Computed values

Cs3HI2 (No. 38) was studied in r²SCAN+rVV10, where its energy of the next band above the CBM at the same k-point, relative to the CBM equals 0.55 eV, its smallest energy separation to the next band among states near the valence band maximum equals 0.84 eV, its smallest principal effective mass of holes equals 4.02 m₀, its splitting between the spin-up and spin-down valence band maxima equals 0.00 eV and its vertical energy spacing from the valence band edge to the next band below equals 1.60 eV.

Mg4MnTe5 (No. 82) was studied in r²SCAN+rVV10, where its energy of the next band above the CBM at the same k-point, relative to the CBM equals 0.19 eV, its smallest energy separation to the next band among states near the valence band maximum equals 0.00 eV, its smallest principal effective mass of holes equals 0.94 m₀, its mh* along the heaviest direction equals 0.95 m₀, its splitting between the spin-up and spin-down valence band maxima equals 0.60 eV and its vertical energy spacing from the valence band edge to the next band below equals 0.00 eV.

Within r²SCAN+rVV10, ScSbO4 (P-421m) is found to have an energy of the next band above the CBM at the same k-point, relative to the CBM of 1.32 eV, a smallest energy separation to the next band among states near the valence band maximum of 0.52 eV, a smallest principal effective mass of holes of 1.77 m₀, a mh* along the heaviest direction of 1.81 m₀, a splitting between the spin-up and spin-down valence band maxima of 0.00 eV and a vertical energy spacing from the valence band edge to the next band below of 0.59 eV.

Bi2SiO5 (Cmc21) was studied in DFT-r2SCAN, where its energy of the next band above the CBM at the same k-point, relative to the CBM equals 1.08 eV, its smallest energy separation to the next band among states near the valence band maximum equals 0.44 eV, its smallest principal effective mass of holes equals 0.74 m₀, its mh* along the heaviest direction equals 5.28 m₀, its splitting between the spin-up and spin-down valence band maxima equals 0.00 eV and its vertical energy spacing from the valence band edge to the next band below equals 0.57 eV.

Within DFT-r2SCAN, Ge11Si5O32 (No. 65) is found to have an energy of the next band above the CBM at the same k-point, relative to the CBM of 0.79 eV, a smallest energy separation to the next band among states near the valence band maximum of 0.02 eV, a smallest principal effective mass of holes of 1.21 m₀, a mh* along the heaviest direction of 3.30 m₀, a splitting between the spin-up and spin-down valence band maxima of 0.00 eV and a vertical energy spacing from the valence band edge to the next band below of 0.16 eV.

Within r²SCAN+rVV10, YSnF7 (P21) is found to have an energy of the next band above the CBM at the same k-point, relative to the CBM of 1.02 eV, a smallest energy separation to the next band among states near the valence band maximum of 0.05 eV, a smallest principal effective mass of holes of 3.70 m₀, a splitting between the spin-up and spin-down valence band maxima of 0.00 eV and a vertical energy spacing from the valence band edge to the next band below of 0.14 eV.

rock-salt CaO (Fm-3m) was studied in r²SCAN+rVV10, where its energy of the next band above the CBM at the same k-point, relative to the CBM equals 4.76 eV, its smallest energy separation to the next band among states near the valence band maximum equals 0.00 eV, its smallest principal effective mass of holes equals 1.39 m₀, its mh* along the heaviest direction equals 1.39 m₀, its splitting between the spin-up and spin-down valence band maxima equals 0.00 eV and its vertical energy spacing from the valence band edge to the next band below equals 0.00 eV.

Within r²SCAN+rVV10, CsKAgNbS4 (Fdd2) is found to have an energy of the next band above the CBM at the same k-point, relative to the CBM of 0.19 eV, a smallest energy separation to the next band among states near the valence band maximum of 0.00 eV, a smallest principal effective mass of holes of 1.22 m₀, a splitting between the spin-up and spin-down valence band maxima of 0.00 eV and a vertical energy spacing from the valence band edge to the next band below of 0.07 eV.

Within r²SCAN+rVV10, BeTe (No. 186) is found to have an energy of the next band above the CBM at the same k-point, relative to the CBM of 0.17 eV, a smallest energy separation to the next band among states near the valence band maximum of 0.00 eV, a smallest principal effective mass of holes of 0.55 m₀, a mh* along the heaviest direction of 0.83 m₀, a splitting between the spin-up and spin-down valence band maxima of 0.00 eV and a vertical energy spacing from the valence band edge to the next band below of 0.00 eV.

Li6MgTe4 (No. 137) was studied in r²SCAN+rVV10, where its energy of the next band above the CBM at the same k-point, relative to the CBM equals 0.01 eV, its smallest energy separation to the next band among states near the valence band maximum equals 0.00 eV, its smallest principal effective mass of holes equals 0.95 m₀, its mh* along the heaviest direction equals 1.03 m₀, its splitting between the spin-up and spin-down valence band maxima equals 0.00 eV and its vertical energy spacing from the valence band edge to the next band below equals 0.00 eV.

Within r²SCAN+rVV10, Al4Ge3Sb4SiO24 (Pmm2) is found to have an energy of the next band above the CBM at the same k-point, relative to the CBM of 1.63 eV, a smallest energy separation to the next band among states near the valence band maximum of 0.49 eV, a smallest principal effective mass of holes of 1.25 m₀, a mh* along the heaviest direction of 1.91 m₀, a splitting between the spin-up and spin-down valence band maxima of 0.00 eV and a vertical energy spacing from the valence band edge to the next band below of 0.79 eV.

CuMgBeAlS4 (Pc) was studied in DFT-r2SCAN, where its energy of the next band above the CBM at the same k-point, relative to the CBM equals 0.25 eV, its smallest energy separation to the next band among states near the valence band maximum equals 0.00 eV, its smallest principal effective mass of holes equals 2.97 m₀, its mh* along the heaviest direction equals 7.48 m₀, its splitting between the spin-up and spin-down valence band maxima equals 0.00 eV and its vertical energy spacing from the valence band edge to the next band below equals 0.04 eV.